Computed values

We ran ωB97X-D3(BJ) on an intermediate of the gas-phase ligand exchange NbH2Cl3 + BH3 → NbH3Cl2 + BH2Cl (singlet, with both the old and the new bonds) and found that its entropy minus the summed entropies of the isolated reactants, all at 1 bar and 298 K is -163.3 J/(mol K), its niobium–boron interatomic distance for the additional bond joining the reactants is 2.29 Å, its Mayer bond order of the additional Nb–B bond between the two reactants is 0.44, its niobium–hydrogen interatomic distance for the additional bond joining the reactants is 2.08 Å, its Mayer bond order of the additional Nb–H bond between the two reactants is 0.20 and its net charge of the first reactant fragment from Hirshfeld population analysis is 0.08 e.

We ran ωB97X-D3(BJ) on the product complex of the gas-phase abstraction MoOCl4 + GeH3 → MoOCl3 + GeH3Cl (doublet) and found that its entropy minus the summed entropies of the isolated reactants, all at 1 bar and 298 K is -135.5 J/(mol K), its net charge of the first reactant fragment from Hirshfeld population analysis is -0.27 e and its net unpaired spin population on the atoms from the first reactant is 1.00.

We ran ωB97X-D3(BJ) on the reactant complex of the gas-phase reaction Hf(CH3O)(MeCp)2(CH3) + HOSiH2OSiH2OH → Hf(OSiH2OSiH2OH)(CH3O)(MeCp)2 + CH4 (singlet; path: direct proton transfer from the second OH; second reactant: a molecular model of a pair of neighbouring silanols; surface modeled: silica) and found that its entropy minus the summed entropies of the isolated reactants, all at 1 bar and 298 K is -215.3 J/(mol K) and its net charge of the first reactant fragment from Hirshfeld population analysis is 0.18 e.

When the Al(NH2)F2···NH3 precursor complex on the gas-phase protolysis pathway to Al(NH2)2F + HF (singlet state) is calculated with ωB97X-D3(BJ), the entropy minus the summed entropies of the isolated reactants, all at 1 bar and 298 K is -130.4 J/(mol K) and the net charge of the first reactant fragment from Hirshfeld population analysis is -0.34 e.

We ran ωB97X-D3(BJ) on the product complex of the gas-phase protolysis Sc(Me-amd)Cp2 + HCl → Sc(Me-amd)CpCl + CpH (singlet; Me-amd: N,N'-dimethylacetamidinate) and found that its entropy minus the summed entropies of the isolated reactants, all at 1 bar and 298 K is -137.1 J/(mol K) and its net charge of the first reactant fragment from Hirshfeld population analysis is 0.26 e.

We ran ωB97X-D3(BJ) on the reactant complex of the gas-phase ligand exchange Cu(acac)2 + SiH2I2 → Cu(acac)I + SiH2IOC(CH3)(CHC(CH3)(O)) (doublet; acac: acetylacetonate) and found that its entropy minus the summed entropies of the isolated reactants, all at 1 bar and 298 K is -162.3 J/(mol K), its net charge of the first reactant fragment from Hirshfeld population analysis is -0.01 e and its net unpaired spin population on the atoms from the first reactant is 1.00.

When the reactant complex of the gas-phase abstraction Ru(C2H5)Cp(CO)2 + F → Ru(C2H4)Cp(CO)2 + HF (total electron spin 1/2) is calculated with ωB97X-D3(BJ), the entropy minus the summed entropies of the isolated reactants, all at 1 bar and 298 K is -114.2 J/(mol K), the ruthenium–fluorine interatomic distance for the additional bond joining the reactants is 2.07 Å, the Mayer bond order of the additional Ru–F bond between the two reactants is 0.60, the net charge of the first reactant fragment from Hirshfeld population analysis is 0.38 e and the net unpaired spin population on the atoms from the first reactant is 0.91.

We ran ωB97X-D3(BJ) on the post-reactive complex for MoO2F2 + SiH(CH3)3 → MoH(O)2F + SiF(CH3)3 (ligand exchange, gas phase) (singlet state) and found that its entropy minus the summed entropies of the isolated reactants, all at 1 bar and 298 K is -146.3 J/(mol K) and its net charge of the first reactant fragment from Hirshfeld population analysis is -0.18 e.

When the reactant complex of the gas-phase insertion Co(tmeda)Cl2 + SiF2 → Co(SiClF2)(tmeda)Cl (quartet; tmeda: tetramethylethylenediamine) is calculated with ωB97X-D3(BJ), the entropy minus the summed entropies of the isolated reactants, all at 1 bar and 298 K is -165.8 J/(mol K), the net charge of the first reactant fragment from Hirshfeld population analysis is 0.26 e and the net unpaired spin population on the atoms from the first reactant is 2.99.

We ran ωB97X-D3(BJ) on the post-reactive complex for RhCl(PF3)2 + SiH(CH3)3 → RhH(PF3)2 + SiCl(CH3)3 (ligand exchange, gas phase) (singlet state) and found that its entropy minus the summed entropies of the isolated reactants, all at 1 bar and 298 K is -157.0 J/(mol K), its phosphorus–hydrogen interatomic distance for the additional bond joining the reactants is 2.21 Å, its Mayer bond order of the additional P–H bond between the two reactants is 0.18 and its net charge of the first reactant fragment from Hirshfeld population analysis is -0.15 e.

We ran ωB97X-D3(BJ) on an intermediate of the gas-phase ligand exchange Ti(CH3CH(CH3)O)4 + BH3 → TiH(CH3CH(CH3)O)3 + BH2OCH(CH3)2 (singlet, with both the old and the new bonds) and found that its entropy minus the summed entropies of the isolated reactants, all at 1 bar and 298 K is -158.0 J/(mol K) and its net charge of the first reactant fragment from Hirshfeld population analysis is 0.28 e.

When the reactant complex of the gas-phase reaction MoCp2 + Si(OOH)(OSiH3)3 → MoH(OOSi(OSiH3)3)Cp2 (triplet; second reactant: a molecular model of a hydroperoxide; surface modeled: silica) is calculated with ωB97X-D3(BJ), the entropy minus the summed entropies of the isolated reactants, all at 1 bar and 298 K is -184.7 J/(mol K), the net charge of the first reactant fragment from Hirshfeld population analysis is 0.09 e and the net unpaired spin population on the atoms from the first reactant is 1.96.